DFT results

Compound  System  Method  Remark  Result
a Si dangling bond (backed by two Si and one O) near the interface of Al2O3/SiO2 on Si(001)  0.5 Å into the Si from interface 4, the lower (001) face of Si against SiO2  TASK  one site in one model; the same calculation in HSE06 failed its lab check  ε(+1/0) − E_VBM, Si 0.13 eV
near-interface Si vacancy in SiO2/Si(110)  2.9 Å into the Si from interface 1, at a site bonded to 4 Si  TASK  one site in one model; one charge is only metastable; a nearby site is lower; a lower state of another sort isn't counted; the same calculation in HSE06 missed its lab check  ε(+1/0) − E_VBM, Si -0.28 eV
V_O near the interfaces of a HfO2/SiO2 bilayer on Si(001)  0.5 Å into the amorphous SiO2 from interface 2, the first interface of SiO2 with HfO2, at a site bonded to 2 Hf + 1 Si  HISS  one site in one model; one charge is only metastable; the defect moves or rebonds away from this site; a nearby site is lower; a lower state of another sort isn't counted; the same calculation in HSE06 missed its lab check  ε(+2/+1) − E_VBM, Si 1.81 eV
V_N defect in the interface region of Si2N2O on Si(001)  3.2 Å into the amorphous Si2N2O from interface 2, at a site bonded to 3 Si  DFT (r2SCAN)  one site in one model; the same calculation in HSE06 missed its lab check  ε(+1/-1) − E_VBM, Si 0.70 eV
a Si dangling bond (backed by two Si and one O) with P in place of the Si near the interface of Al2O3 on Si(001)  0.6 Å into the Si from interface 2, the lower (001) face of Si against Al2O3  TASK  one site in one model; the same calculation in HSE06 missed its lab check  ε(-1/-2) − E_VBM, Si 0.62 eV
an O vacancy near the interface of HfO2 on Si(001)  3.2 Å into the amorphous HfO2 from interface 2, the lower (001) face of Si against HfO2, at a site bonded to 3 Hf  hybrid DFT (HSE06)  one site in one model; not converged with the cell's size; a lower structure may be missing; this method missed its lab check  ε(+2/+1) − E_VBM, Si 0.31 eV; trap depth below the Si conduction band, +2/+1 transition 0.82 eV; thermodynamic charge-state transition energy (+2/+1) measured from the valence band top of amorphous HfO2 3.07 eV; energy from the +2/+1 transition level up to the amorphous HfO2 CBM 2.48 eV
Si(001) surface covered with Si4O5N2  Si dangling bond (backed by three Si, a model of the Pb1 centre) with B in place of the Si near the interface, 1.1 Å into the Si from interface 2  DFT (r2SCAN)  one site in one model; one charge is only metastable; the same calculation in HSE06 missed its lab check  ε(0/-1) − E_VBM, Si 0.82 eV
an N dangling bond (backed by two Si) near the interface of Si3N4 on Si(001)  4.4 Å into the amorphous Si3N4 from interface 1  HISS  one site in one model; the glass itself may hold the carrier; the same calculation in HSE06 missed its lab check  ε(0/-1) − E_VBM, Si 0.10 eV